| Compound | Space group | Method | Hole mass (harmonic mean over directions) [m_e] | Energy of mixing from Cu2Sb2O2SSe and Cu2La2O2SSe in the P4mm structure [meV/atom] |
|---|---|---|---|---|
| Cu2 La1 O2 S1 Sb1 Se1 | Imm2, no. 44 | DFT-PBEsol | 1.003 | -33.00 |